DFT results

1. α-quartz SiO2 [P3221], Al on Si's site next to C on Si's site, charge +1, spin 1, about C1 symmetry, nucleus: C with 3 O at 1.25 to 1.29 Å, part of the defect, 2.52 Å from the atom with the most spin: r²SCAN on HSE06 geometries net spin on the atom (in its Voronoi cell) -0.002 electrons
2. F_O defect in amorphous InGaZnO4 with a low mass density of 5.53 g cm⁻³, mean across sites: r2SCAN meta-GGA (remark: a learned potential made the glass; not checked against measurements) reaction energy of filling the O vacancy (negative if favourable) (from ½F2, charge 0 when empty and +1 when filled, Fermi level at the conduction band minimum) -4.67 eV, reaction energy of filling the O vacancy (negative if favourable) (from ½F2, charge +2 when empty and +1 when filled, Fermi level at the conduction band minimum) -4.53 eV
3. monoclinic HfO2 [P21/c], interstitial H next to interstitial N, charge -1, spin 1/2, about C1 symmetry: HSE06 hybrid DFT (remark: this charge is never the stable one) net spin on all the H atoms 0.02 electrons, net spin on all the Hf atoms 0.02 electrons, net spin on all the N atoms 0.55 electrons, net spin on all the O atoms 0.40 electrons
4. the reaction NH3* + O* → NH2* + OH* on Ru(0001) precovered with 11.8 O per nm², 1.02 nm² cell: r²SCAN+rVV10//rev-vdW-DF2 (remark: the same calculation in rev-vdW-DF2 missed its lab check on clean surfaces' barriers) activation barrier from the separately adsorbed reactants 1.85 eV, reverse activation barrier from the separately adsorbed products 0.92 eV, energy of the transition state less that on the clean surface, both relative to the gas 1.33 eV
5. silicon (100)-(2×1) surface with one OH group and one hydrogen atom per dimer and the groups lined up on one side of the row, band of the rock of CH2 bonded to C and N (mixed with the rock of CH3 bonded to C; the lower in wavenumber of 2 such; 3 modes per cell) at the reacting site after the step O-H* + Hf(NEtMe)4 → O-Hf(NEtMe)3* + HNEtMe, 1.2 nm² surface cell: r²SCAN+rVV10 (remark: the product may have lower forms) harmonic wavenumber of the band's lowest mode 795 cm-1, harmonic wavenumber of the band's highest mode 812 cm-1